Simulation summary

At the DFT-r2SCAN level, Si on N's site with added H near the interface of Si3N4 on the polar faces of GaN (3.9 Å into the GaN from its (0001) gallium-face interface with Si3N4 (interface 1)) (remark: one site in one model; includes a wider rearrangement of the stack; its depth differs with its charge; not checked against measurements) shows a passivation energy referenced to molecular H2 (negative = exothermic, EF at mid-gap of GaN) of 0.73 eV.